the reaction MoCp(CO)2(NO)(g) + 4 H2O(g) → Mo(s) + 7 CO(g) + 13/2 H2(g) + 1/2 N2(g) was studied in ωB97M(2) with measured sublimation enthalpies (remark: the same calculation in ωB97M-V missed its lab check), where its enthalpy change of the reaction at 298 K equals 4.63 eV.